Q: What does DFT-r2SCAN give for an In atom (bonded to 5 O; to 6 O without the defect; 2.58 Å from the defect) at interstitial H (charge -1; as a hydroxyl; nearest metals Zn at 2.3 Å, In at 2.6 Å, Zn at 2.9 Å, In at 2.9 Å and Ga at 2.9 Å) in amorphous InGaZnO4 of low density (5.53 g/cm³) (remark: such values missed their lab check, which had only other elements; a learned potential made the glass; metals trap two of the electrons, and in HSE06 such forms are almost never as stable as charge +1)?
A: The ¹¹⁵In C_Q is 141 MHz and the quadrupolar asymmetry is 0.84.